First-principles data

Cd5ZnTe2S2Se2 in Cm
functional: DFT-HSE06
ΔE$_{mix}$ vs. Cm Cd$_5$ZnS$_4$Se$_2$ and Cm Cd$_5$ZnTe$_4$Se$_2$: 23.95 meV/atom

Zn4As2IBr in I-4
functional: DFT-PBEsol
average volume per atom: 25.5 Å3/atom